Computed values

At the rev-vdW-DF2 level, CH3OH adsorbed on the (211) face of rhodium with an existing adlayer of 1.7 acac/nm² (1.78 nm² cell, acac: acetylacetonate) (remark: this method missed its lab check on clean surfaces; the clean surface's cell may differ in width) shows an adsorption energy penalty vs. the clean surface (positive = weaker binding) of -0.25 eV. At the RPBE//rev-vdW-DF2 level, COOH adsorbed on Ru(0001) precovered with 3.1 Me-amd per nm² (1.59 nm² cell, Me-amd: N,N'-dimethylacetamidinate) (remark: the same calculation in rev-vdW-DF2 missed its lab check on clean surfaces; the clean surface's cell may differ in width) shows an adsorption energy penalty vs. the clean surface (positive = weaker binding) of 0.84 eV. At the optB88-vdW//rev-vdW-DF2 level, CH3OH adsorbed on Mo(321) in the presence of 1.2 preadsorbed ethylbenzene molecules per nm² (1.67 nm² cell, PhEt: ethylbenzene) (remark: the same calculation in rev-vdW-DF2 missed its lab check on clean surfaces; the clean surface's cell may differ in width) shows an adsorption energy penalty vs. the clean surface (positive = weaker binding) of 0.09 eV. According to rev-vdW-DF2, atomic Cl adsorbed on Si-terminated C54-TiSi2(111) precovered with 1.7 C6H6 per nm² (1.82 nm² cell) (remark: this method missed its lab check on clean surfaces; the clean surface's cell may differ in width) has an adsorption energy penalty vs. the clean surface (positive = weaker binding) of -0.09 eV. According to r2SCAN+rVV10//rev-vdW-DF2, AlI3 on Al/Sc-terminated Al3Sc(111) with preadsorbed acac (2.5 nm⁻²) (2.03 nm² cell, acac: acetylacetonate) (remark: the same calculation in rev-vdW-DF2 missed its lab check on clean surfaces; the layer rearranges into a higher form than its reference, and a lower one may exist; an adsorbed state may be short-lived; the clean surface's cell may differ in width) has an adsorption energy penalty vs. the clean surface (positive = weaker binding) of 0.87 eV. According to rev-vdW-DF2, a NbI5 adsorbate on Si-terminated NbSi2(10-12) bearing 7.8 Cl atoms nm⁻² (simulation cell of 1.53 nm² in the surface plane) (remark: this method missed its lab check on clean surfaces; the surface itself rearranges; the layer rearranges into a lower form than its reference; an adsorbed state may be short-lived; it may split as it lands; the layer has a lower arrangement that the search missed; it binds differently on the clean surface) has an adsorption energy penalty vs. the clean surface (positive = weaker binding) of 2.93 eV. At the r2SCAN+rVV10//rev-vdW-DF2 level, AlI3 adsorbed on Al/Co-terminated CoAl(110) precovered with 6.6 Cl per nm² (0.91 nm² cell) (remark: the same calculation in rev-vdW-DF2 missed its lab check on clean surfaces; the energy of spin polarization is rev-vdW-DF2's; the layer rearranges into a higher form than its reference, and a lower one may exist; an adsorbate has partly split; it may split as it lands; a ligand has nearly left the adsorbed molecule; the slab's lower magnetic state isn't used) shows an adsorption energy penalty vs. the clean surface (positive = weaker binding) of 2.19 eV. At the rev-vdW-DF2 level, H2 adsorbed on Cl-precovered Ir(111) with 7.8 Cl atoms per nm² (simulation cell of 1.03 nm² in the surface plane) (remark: this method missed its lab check on clean surfaces; the search may have missed a lower arrangement of the layer; it binds differently on the clean surface) shows an adsorption energy penalty vs. the clean surface (positive = weaker binding) of -0.16 eV. At the r2SCAN+rVV10//rev-vdW-DF2 level, Co(CH2CHCH2)(CO)3(ads) on (Co,Si)-terminated CoSi(100) with CH3(ads) already present at 5.1 nm⁻² (simulation cell of 1.56 nm² in the surface plane) (remark: the same calculation in rev-vdW-DF2 missed its lab check on clean surfaces; the energy of spin polarization is rev-vdW-DF2's; an adsorbed state may be short-lived; the slab's lower magnetic state isn't used) shows an adsorption energy penalty vs. the clean surface (positive = weaker binding) of 1.03 eV. According to optB88-vdW//rev-vdW-DF2, an Al(CH3)2Cl adsorbate on Al-terminated Al3Ti(110) bearing 10.0 Cl atoms nm⁻² (simulation cell of 1.4 nm² in the surface plane) (remark: the same calculation in rev-vdW-DF2 missed its lab check on clean surfaces; the surface itself rearranges; the layer rearranges into a lower form than its reference; an adsorbed state may be short-lived; an adsorbate has partly split; may include a further rebuilding of the surface) has an adsorption energy penalty vs. the clean surface (positive = weaker binding) of 3.51 eV. At the RPBE//rev-vdW-DF2 level, a Ta(CH3)3Cl2 adsorbate on Si-terminated TaSi2(10-12) bearing 7.9 Cl atoms nm⁻² (simulation cell of 1.53 nm² in the surface plane) (remark: the same calculation in rev-vdW-DF2 missed its lab check on clean surfaces; the surface itself rearranges; the layer rearranges into a lower form than its reference; may include a further rebuilding of the surface; it binds differently on the clean surface) shows an adsorption energy penalty vs. the clean surface (positive = weaker binding) of -0.61 eV. According to rev-vdW-DF2, Ni(dmap)2 adsorbed on Ni/Si-terminated NiSi(111) precovered with 5.2 Cl per nm² (1.54 nm² cell, dmap: 1-dimethylamino-2-propoxide) (remark: this method missed its lab check on clean surfaces; the layer rearranges into a higher form than its reference, and a lower one may exist; an adsorbed state may be short-lived; the search may have missed a lower arrangement of the layer) has an adsorption energy penalty vs. the clean surface (positive = weaker binding) of 2.00 eV.